Q: What does DFT-r2SCAN give for an H atom (neighbours In at 1.81 Å (which has 4 O), In at 1.92 Å (5 O); nearest O at 2.75 and 2.85 Å) at an O vacancy holding one H (charge 0; as H on metal; the missing O was bonded to 3 In; nearest metals In at 2.1 Å, In at 2.2 Å, In at 2.8 Å, In at 3.5 Å and Zn at 3.6 Å) in amorphous ternary oxide containing indium and zinc in a mole ratio of 1 to 5 (remark: not checked against measurements; a learned potential made the glass; it may ionize in a larger cell; this form is never the stable one in HSE06)?
A: The ¹H isotropic hyperfine coupling constant is 44.7 MHz, the ¹H hyperfine interaction along the principal axis of weakest coupling is 41.7 MHz, the principal ¹H hyperfine coupling constant of intermediate magnitude is 42.5 MHz and the ¹H hyperfine interaction along the principal axis of strongest coupling is 49.7 MHz.

Task: estimate the HSE06 on r2SCAN geometries result for an H atom (neighbours In at 1.84 Å (which has 4 O), In at 2.05 Å (5 O), Ga at 2.19 Å (3 O); nearest O at 2.64 and 2.72 Å) at an O vacancy holding one H (charge 0; as H on metal; the missing O was bonded to 2 In and 2 Ga; nearest metals Ga at 1.8 Å, In at 2.0 Å, In at 2.3 Å, Ga at 2.5 Å and Ga at 3.7 Å) in amorphous ternary oxide containing indium and gallium in a mole ratio of 1 to 2 (remark: not checked against measurements; a learned potential made the glass; it may ionize in a larger cell; this form is never the stable one in HSE06).
Answer: ¹H isotropic hyperfine coupling constant 62.8 MHz, ¹H hyperfine interaction along the principal axis of weakest coupling 54.3 MHz, principal ¹H hyperfine coupling constant of intermediate magnitude 55.8 MHz and ¹H hyperfine interaction along the principal axis of strongest coupling 78.3 MHz